Simulation summary

Formula; Symmetry; Case; Method; Remark; Result
tetragonal PbSnCdSe₃; I4mm; -; PBEsol; -; calculated band gap 0.00 eV
tetragonal HgMn₆S₇; I-4m2; -; MS1; -; magnetic moment 2.14 μB per atom
orthorhombic AlB₃N₃P; Amm2; -; PBEsol; doubtful; "reflectance at 589 nm 26.98 %; refractive index at 589 nm 2.943; extinction coefficient at 589 nm 0.758"
trigonal Sr₃Mg₂Ag₂Bi₄; P-3m1; +1.2% biaxial strain in the (0001) plane; PET-OMat-S (machine-learned potential); -; "energy relative to the unstrained cell 2.313 meV/atom; mean in-plane stress, positive in tension 0.944 GPa"
tetragonal YMgAsO; P4/nmm; -; MACE-MPA-0 (machine-learned potential); -; lowest optical phonon at the zone centre (negative if imaginary) 39.29 cm⁻¹
Rh2Ni3; I4/mmm; -; MN15-L; -; magnetic moment 0.92 μB per atom
Ga5P3As2; C2; -3% biaxial strain in the (010) plane; PBEsol; -; volume 20.3 Å³ per atom
RbNaMoF6; P312; -; LDA; -; magnetic moment 0.22 μB per atom
MoRu3Ni2; Amm2; -1% uniaxial strain along [100]; r2SCAN; -; "longest distance from Mo to its first shell of neighbours 2.752 Å; mean transverse strain 0.284 %"
V2Pt3S3Se7; P3m1; -; rev-vdW-DF2; -; formation energy -0.52 eV per atom
orthorhombic Sc₄Bi₃S; Cmmm; -; r2SCAN; -; density of states within about 0.2 eV of the Fermi level 0.392 states/eV per atom
Ba2UMnS6; Fm-3m; -; PBEsol+U; -; largest spin moment on one atom 4.198 μB
orthorhombic ScInGa₂Se₆; Imm2; -; MACE-MPA-0 (machine-learned potential); -; formation energy -0.72 eV per atom
triclinic C₅H₅NTe₃; P-1; at 4.5 GPa; HSE06+D3(BJ); -; calculated band gap 0.61 eV
rhombohedral Sn₂LaTaO₆; R-3; -; TASK; -; calculated smallest direct gap 4.059 eV
MgZnS2; Pmc21; -; HSE06+BSE; -; refractive index at 589 nm with excitons 2.404